Crystal  Symmetry  Case  Functional  Remark  Result
N₂TaTi  I4₁/amd  substitutional indium impurity at the nitrogen site, atomically ordered alloy  optB86b-vdW on r2SCAN geometries  not checked against measurements  E_sol(In) vs. bulk In and N₂ 10.80 eV
NNb  P-6m2  interstitial chlorine atom, lowest-energy site, Cl kicks out N and occupies its site, Cl coordinated by 6 Nb and 9 N, host N displaced off-lattice, Cl referenced to HCl with H₂ as by-product  RPBE on rescaled r2SCAN geometries  not checked against measurements; the small cell strains the interstitial, raising its energy  solution energy without ZPE correction 8.96 eV; heat of solution with the ZPE correction calculated in r2SCAN 8.99 eV
NbSi₂  P6₂22  substitutional sodium impurity at the silicon site, element-rich limits at μ_i = μ_i(pure element) or where a vacancy formation energy reaches zero, other compounds neglected  PBEsol on r2SCAN geometries  not checked against measurements  defect formation energy of dissolved Na, Nb-rich chemical potentials, bulk Na reference 2.55 eV; defect formation energy of dissolved Na, Si-rich chemical potentials, bulk Na reference 3.54 eV
N₅Ta₄  I4/m  interstitial iron atom  optB86b-vdW on r2SCAN geometries  not checked against measurements  Fe defect formation energy (reference: elemental bulk Fe) 1.94 eV
RhSi  Pnma  substitutional yttrium impurity at the rhodium site, element-rich limits at μ_i = μ_i(pure element) or where a vacancy formation energy reaches zero, other compounds neglected  optB86b-vdW on r2SCAN geometries  not checked against measurements; may not be converged with the cell's size  defect formation energy of dissolved Y, Rh-rich chemical potentials, bulk Y reference 2.35 eV; defect formation energy of dissolved Y, Si-rich chemical potentials, bulk Y reference 0.78 eV
AlOs  Pm-3m  substitutional gallium impurity at the osmium site  r²SCAN  not checked against measurements  defect formation energy of dissolved Ga, chemical potentials fixed by bulk Ga and bulk Os 0.37 eV
Al₃Ni₂  P-3m1  substitutional tin impurity at the nickel site, element-rich limits at μ_i = μ_i(pure element) or where a vacancy formation energy reaches zero, other compounds neglected  optB86b-vdW on r2SCAN geometries  not checked against measurements  defect formation energy of dissolved Sn, Ni-rich chemical potentials, bulk Sn reference 3.09 eV; defect formation energy of dissolved Sn, Al-rich chemical potentials, bulk Sn reference 1.55 eV
amorphous SiOₓ with x = 1.75 (modelled as Si40O70)  -  one triplet O2 molecule, at one cell's lowest site, centred 3.11 Å from the nearest atom of the undisturbed glass, closest contact O to O 3.08 Å  rev-vdW-DF2 on r2SCAN+rVV10 geometries  not checked against measurements; the glass is a bond-switching model; the search can miss sites where the gas takes an electron or reacts  ΔE_sol (free gas → dissolved state, negative if exothermic) -0.25 eV
atomic Mg incorporated interstitially in a-C:H ([H] = 36 at.%)  -  +1 charge state, Fermi level at the middle of the gap, averaged over supercells using the most stable site in each  r²SCAN  not checked against measurements; the glass is a bond-switching model; charge or spin leaves the guest in some cells  solution energy with respect to elemental bulk Mg 1.60 eV; solution energy relative to a free Mg atom -0.11 eV
MoC  P-6m2  interstitial Ti  RPBE on r2SCAN geometries  not checked against measurements; it pushes an atom of Mo off its site  Ti defect formation energy (reference: elemental bulk Ti) 7.06 eV
IrO₂  P4₂/mnm  bound Ar–vacancy pair, with the vacancy on the Ir site,, Ar coordinated by 6 O, vacancy formation energy included, Ar referenced to Ar gas and removed Ir to elemental Ir  PBEsol on rescaled r2SCAN geometries  not checked against measurements  solution energy without ZPE correction 7.49 eV; heat of solution with the ZPE correction calculated in r2SCAN 7.54 eV
NZr  Fm-3m  bound He–vacancy pair, with the vacancy on the N site,, He adjacent to 3 Zr and 3 N, E_f(vacancy) included, reference states: He gas for the solute, pure N for the removed atom  RPBE on rescaled r2SCAN geometries  not checked against measurements  solution energy without ZPE correction 5.94 eV; heat of solution with the ZPE correction calculated in r2SCAN 6.05 eV